Computed values

the gas-phase dissociative electron attachment e⁻ + SiI(OMe) → Si(OMe)⁻ + I was studied in ωB97M-V//ωB97X-D3(BJ) (remark: not checked against measurements), where its thermochemical threshold at 0 K equals 2.79 eV. Within DFT (r2SCAN), the V_Ni–F complex in Ni2Si (Pnma) (lowest-energy Ni site, F coordinated by 1 Si, vacancy formation energy included, F referenced to F2 gas and Ni to the pure element) (remark: not checked against measurements) is found to have a heat of solution without zero-point correction of 0.28 eV and a heat of solution with zero-point correction of 0.30 eV.